## HfO2(001) (monoclinic, clean surface), C atom (in C6H15O3Si; bonded to 2 H, O and C; C-O 1.49 Å, C-C 1.50 Å) of reacted Si(OEt)4 (split into C6H15O3Si (on Hf and O) and C2H5O (on Hf)), areal coverage of 0.95 per square nanometer
r2SCAN on r2SCAN+rVV10 geometries results
remark: the surface is metastable, as it has a lower form; other products may be lower
ground-state QTAIM charge of C: 0.34 e
final-state partial charge on C from Bader analysis, including the charge of the core hole: -0.63 e
Bader electron gain ΔN of the adsorbate in response to core ionization (overestimates the transferred charge): 0.16

## 4H-SiC (space group P6_3mc), O–Mg defect pair (O_i–Mg_Si), 4H structure, charge state -2, at the silicon site coordinated by 4 C at 1.88 to 1.89 Å and the carbon site coordinated by 4 Si at 1.88 to 1.90 Å
DFT-r2SCAN results
C Bader charge averaged over 2 atoms located 3.1 Å from the center of the defect: -2.75 e
Bader charge of one Si atom 3.1 Å from the defect center: 2.74 e
Bader charge of one Si atom 3.6 Å from the defect center: 2.75 e
Bader charge of one C atom 3.9 Å from the defect center: -2.75 e
Bader charge of one Si atom 3.9 Å from the defect center: 2.75 e

## a-Al2O3 (7.2 OH/nm²), C atom (bonded to 3 H and C; one of 8 alike) of intact adsorbed Hf(NEt2)4, areal coverage of 0.45 per square nanometer
r2SCAN on r2SCAN+rVV10 geometries results
remark: one small patch, and a learned potential made the glass; the surface is metastable, as it has a lower form; at best metastable, as a reacted form is lower
ground-state QTAIM charge of C: 0.04 e
final-state partial charge on C from Bader analysis, including the charge of the core hole: -1.09 e
Bader electron gain ΔN of the adsorbate in response to core ionization (overestimates the transferred charge): 0.06
range (max − min) of C 1s shifts over like atoms in the initial-state approximation: 0.71 eV

## a-Ta2O5 (4.7 OH/nm²), C atom (bonded to 2 O and C) of intact adsorbed acetic acid, areal coverage of 0.79 per square nanometer
r2SCAN on r2SCAN+rVV10 geometries results
remark: one small patch, and a learned potential made the glass; the surface is metastable, as it has a lower form; at best metastable, as a reacted form is lower
ground-state QTAIM charge of C: 1.61 e

## monoclinic ZrO2 (space group P2_1/c), Ti–C defect pair (TiZr–CO), charge -2, on the O site with 4 Zr at 2.15 to 2.27 Å, atom: C with 1 Ti at 1.90 Å and 3 Zr at 2.17 to 2.22 Å, part of the defect
DFT-r2SCAN results
C Bader charge q (ground state): -1.63 e

## Co(0001) (clean surface), C atom (bonded to 3 H and C; 2.7 Å above the adsorbate-free surface's top heavy atom) of intact adsorbed AlEt3, areal coverage of 1.19 per square nanometer
r2SCAN on r2SCAN+rVV10 geometries results
remark: partly dissociated, with a bond stretched by over 18%; at best metastable, as a reacted form is lower
ground-state QTAIM charge of C: -0.06 e
final-state partial charge on C from Bader analysis, including the charge of the core hole: -1.12 e
Bader electron gain ΔN of the adsorbate in response to core ionization (overestimates the transferred charge): 0.55

## bare β-Ga2O3(010), C atom (bonded to 3 H and O) of intact adsorbed MeOH, coverage 0.73 per nm²
r2SCAN on r2SCAN+rVV10 geometries results
remark: the surface is metastable, as it has a lower form
ground-state QTAIM charge of C: 0.47 e
final-state partial charge on C from Bader analysis, including the charge of the core hole: -0.61 e
Bader electron gain ΔN of the adsorbate in response to core ionization (overestimates the transferred charge): 0.15

## Ge(100)-(2×1), with one OH and one H on each dimer, and every OH on the same side of the row, C atom (in C4H13N2Si; bonded to 3 H and N; one of 4 alike) of the adsorbed product of the step O-H* + SiH(NMe2)3 → O-SiH(NMe2)2* + HNMe2, coverage 0.78 per nm²
r2SCAN on r2SCAN+rVV10 geometries results
remark: the product may have lower forms
ground-state QTAIM charge of C: 0.38 e
final-state partial charge on C from Bader analysis, including the charge of the core hole: -0.75 e
Bader electron gain ΔN of the adsorbate in response to core ionization (overestimates the transferred charge): 0.10
range (max − min) of C 1s shifts over like atoms in the initial-state approximation: 0.34 eV

## low-cristobalite SiO2 (101) facet terminated by single silanols at 4.9/nm², C atom (in C12H14O3Y; bonded to 3 C and Y; C-C 1.41 to 1.49 Å, C-Y 2.71 Å) of the adsorbed product of the step O-Y(MeCp)2* + O3 → O-Y(MeCp)(MeCpO3)* (earlier: Y(MeCp)3 binds at O-H and loses MeCp as MeCpH), areal coverage of 0.61 per square nanometer
r2SCAN on r2SCAN+rVV10 geometries results
remark: the product may have lower forms
ground-state QTAIM charge of C: -0.20 e
final-state partial charge on C from Bader analysis, including the charge of the core hole: -1.21 e
Bader electron gain ΔN of the adsorbate in response to core ionization (overestimates the transferred charge): 0.08

## bare C54-TiSi2(001), C atom (bonded to 3 H and C; one of 3 alike) of intact adsorbed SiH3(NiPr2), coverage 0.64 per nm²
r2SCAN on r2SCAN+rVV10 geometries results
remark: the thin slab distorts; the surface is metastable, as it has a lower form; a bond of the surface opens
ground-state QTAIM charge of C: -0.05 e
range (max − min) of C 1s shifts over like atoms in the initial-state approximation: 0.32 eV

## Br-terminated Si(100)-(2×1) (one Br per dimer atom), C atom (in CH3; bonded to 3 H, and to Si of the surface) of reacted AlMe3 (split into C2H6AlBr (with Br from the slab, with no bond to the surface) and CH3 (on Si)), areal coverage of 0.85 per square nanometer
r2SCAN on r2SCAN+rVV10 geometries results
remark: other products may be lower
ground-state QTAIM charge of C: -0.90 e
final-state partial charge on C from Bader analysis, including the charge of the core hole: -1.46 e
Bader electron gain ΔN of the adsorbate in response to core ionization (overestimates the transferred charge): 0.32

## Si0.5Ge0.5(100)-(2×1), with one H on each dimer atom, C atom (in C9H21O3Ti; bonded to 3 H and C; one of 6 alike) of the adsorbed product of the step Si-H* + Ti(OiPr)4 → Si-Ti(OiPr)3* + iPrOH, coverage 0.82 per nm²
r2SCAN on r2SCAN+rVV10 geometries results
remark: one random arrangement of the alloy; the product may have lower forms
ground-state QTAIM charge of C: 0.04 e
final-state partial charge on C from Bader analysis, including the charge of the core hole: -1.11 e
Bader electron gain ΔN of the adsorbate in response to core ionization (overestimates the transferred charge): 0.17
range (max − min) of C 1s shifts over like atoms in the initial-state approximation: 0.15 eV

## Ru(0001) (clean surface), C atom (bonded to H and 2 C, and to Ru of the surface; one of 4 alike) of intact adsorbed HfCp2Cl2, areal coverage of 0.99 per square nanometer
r2SCAN on r2SCAN+rVV10 geometries results
remark: partly dissociated, with a bond stretched by over 18%
ground-state QTAIM charge of C: -0.12 e
final-state partial charge on C from Bader analysis, including the charge of the core hole: -1.22 e
Bader electron gain ΔN of the adsorbate in response to core ionization (overestimates the transferred charge): 0.88
range (max − min) of C 1s shifts over like atoms in the initial-state approximation: 0.58 eV

## bare β-Si3N4(0001), C atom (bonded to H and 2 C; C-C 1.38 to 1.42 Å) of intact adsorbed HfCp(NMe2)3, coverage 0.67 per nm²
r2SCAN on r2SCAN+rVV10 geometries results
remark: the surface is metastable, as it has a lower form; partly dissociated, with a bond stretched by over 18%; at best metastable, as a reacted form is lower
ground-state QTAIM charge of C: 0.01 e

## bare Ir(111), C atom (bonded to 3 C, and to Ir of the surface) of intact adsorbed (1,3-cyclohexadiene)(methylcyclopentadienyl)iridium, coverage 0.98 per nm²
r2SCAN on r2SCAN+rVV10 geometries results
remark: partly dissociated, with a bond stretched by over 18%
ground-state QTAIM charge of C: -0.08 e

## Pd(111) (clean surface), C atom (in CH3In; bonded to 3 H and In) of reacted InMe3 (split into CH3In (on Pd) and 2 × CH3 (on Pd)), areal coverage of 0.95 per square nanometer
r2SCAN on r2SCAN+rVV10 geometries results
remark: other products may be lower; a charge-transfer final state, so the main line may lie higher
final-state partial charge on C from Bader analysis, including the charge of the core hole: -1.18 e
Bader electron gain ΔN of the adsorbate in response to core ionization (overestimates the transferred charge): 0.85

## Ta4N5 (space group I4/m), C migration by the interstitial mechanism, on the way C takes a site of N and pushes that atom out, at the highest saddle for diffusion along [001], C next to 1 N
DFT-r2SCAN results
Bader charge on C: -0.25 e
C Bader volume: 8.7 Å^3

## Ta(110) (clean surface), C atom (in CH3; bonded to 3 H, and to 3 Ta of the surface; one of 2 alike) of reacted InMe3 (split into CH3In (on Ta) and 2 × CH3 (on Ta)), areal coverage of 0.81 per square nanometer
r2SCAN on r2SCAN+rVV10 geometries results
remark: other products may be lower
ground-state QTAIM charge of C: -0.67 e
final-state partial charge on C from Bader analysis, including the charge of the core hole: -1.35 e
Bader electron gain ΔN of the adsorbate in response to core ionization (overestimates the transferred charge): 0.57
range (max − min) of C 1s shifts over like atoms in the initial-state approximation: 0.06 eV

## (0001)-oriented hexagonal La2O3 with a hydroxylated surface carrying 10.0 OH sites per nm², C atom (in C4H12N2Ti; bonded to 3 H and N; one of 4 alike) of the adsorbed product of the step O-H* + O-Ti(NMe2)3* → (O)2Ti(NMe2)2* + HNMe2 (earlier: Ti(NMe2)4 binds at O-H and loses NMe2 as HNMe2), areal coverage of 0.83 per square nanometer
r2SCAN on r2SCAN+rVV10 geometries results
remark: one of several forms of this termination; the surface is metastable, as it has a lower form; the product may have lower forms
ground-state QTAIM charge of C: 0.39 e
range (max − min) of C 1s shifts over like atoms in the initial-state approximation: 0.11 eV